{"compound": "amorphous Si28B6P4O75 (BPSG, 3 B : 2 P : 14 Si)", "system": "reaction B-O + H2O → B-OH + H-O of one molecule with one B-O bond, local environment of one typical 1.38 Å bond: 3 O around the attacked B, 1 B and 1 P around the departing O, with a 142° bond angle at the latter", "method": "r2SCAN on r2SCAN+rVV10 geometries", "remark": "barely checked against measurements; the glass is a bond-switching model; probably about 0.2 eV too low, to judge by coupled cluster on molecules", "energy of the activated complex relative to the free gas and the bare glass [eV]": 1.03, "reaction barrier measured from the molecule's most stable state beside the bond [eV]": 1.37}
{"compound": "a-InGaZnO4 at a low density of 5.24 g/cm³", "system": "O atom (neighbours Zn at 1.91 Å (which has 4 O), Zn at 1.97 Å (4 O), In at 2.11 Å (6 O)), defect-free, melt-quenched sample 3, broadened by 1 eV, energy scale aligned to the experimental peak of ZnO", "method": "LAK with a full core hole on r2SCAN geometries", "remark": "such values missed their lab check; a learned potential made the glass", "O K-edge absorption onset at a cross section of 0.25 Mb [eV]": 531.37, "E_centroid (O K-edge XAS, 528–548 eV) [eV]": 538.39, "E_peak (O K-edge XAS, peak 1 of 3) [eV]": 533.3, "energy position of oxygen K-edge XANES peak 2 of 3 [eV]": 538.1, "E_peak (O K-edge absorption, peak 3 of 3) [eV]": 546.9}